Computed values

stage-1 LiC6, (10-10) facet, 11.2-Å-thick slab by PBE+D3 -> vacuum work function 5.54 eV
FeCoB2 in Pmc2_1, (010) facet, 3.9-Å-thick slab by GGA-PBEsol -> vacuum work function 4.73 eV
Ag, (111) film, about 12 Å thick, with Au for the outermost Ag by r²SCAN -> vacuum work function 4.98 eV
YTaC2 in R-3m, (11-20) facet, 9.7-Å-thick slab by RPBE -> vacuum work function 3.01 eV
PtPdSi2 in Pmc2_1, (010) facet, 12.0-Å-thick slab by r²SCAN+SOC -> vacuum work function 4.80 eV
TiNiSi2 in Pmn2_1, (100) facet, 5.7-Å-thick slab by DFT-LDA -> vacuum work function 4.61 eV
MoReS4 in Cm, 2D form, 2L by vdW-DF-cx -> vacuum work function 4.55 eV
SnPb2Se2Te in Immm, (100) facet, 6.5-Å-thick slab by WC (remark: doubtful) -> vacuum work function 4.13 eV
PtSTe in P6_3mc, 2D form, 5L by PBE+D3(BJ) (remark: doubtful) -> vacuum work function 4.22 eV
TiHfCN in R3m, (11-20) facet, 7.8-Å-thick slab by GGA-PBE -> vacuum work function 2.99 eV
HfNbO4 in I4_1/a, (001) facet, 10.4-Å-thick slab by GGA-PBE -> vacuum work function 3.72 eV
GeBi2Se4 in R3m, 2D form, 2L by rev-vdW-DF2 (remark: doubtful) -> vacuum work function 5.92 eV
WCrSi4 in C2/m, (100) facet, 3.8-Å-thick slab by GGA-PBEsol (remark: doubtful) -> vacuum work function 4.35 eV
Zr3Al, (0001) film, about 10 Å thick, with Hf for the outermost Zr by DFT-LDA -> vacuum work function 4.39 eV
CrMoCN in P3m1, (11-20) facet, 8.4-Å-thick slab by vdW-DF-cx (remark: doubtful) -> vacuum work function 4.19 eV
ThSb (thorium monoantimonide), (001) surface slab, ~13 Å thick, outermost Sb replaced by As by r²SCAN+rVV10 -> vacuum work function 3.14 eV
MoPb2 in P6422, (0001) surface, 7.6 Å film by revPBE -> vacuum work function 3.35 eV
TaW2Mo in Cmm2, (010) surface, 4.5 Å film by GGA-PBEsol -> vacuum work function 4.68 eV
SnSe2 (tin diselenide), point defect Br_Se in a sheet, Br doping level: 12.5% by GGA-PBE (remark: doubtful) -> vacuum work function 5.16 eV
FeNiI4, point defect Te_I (next to 3 Ni) in a sheet, Te doping level: 6.25% by GGA-PBEsol -> vacuum work function 4.86 eV
Nb5Te4 in I4/m, (001) facet, 3.6-Å-thick slab by DFT-LDA -> vacuum work function 4.06 eV
PdNiGaAs in Pmn21, (010) surface, 5.6 Å film by r²SCAN+rVV10 -> vacuum work function 5.11 eV
RuPdGe2 in Pmn2_1, (010) facet, 5.8-Å-thick slab by PW91 -> vacuum work function 4.81 eV
Cu2HfP2 in P-3m1, (0001) facet, 18.2-Å-thick slab by GGA-PBEsol -> vacuum work function 4.54 eV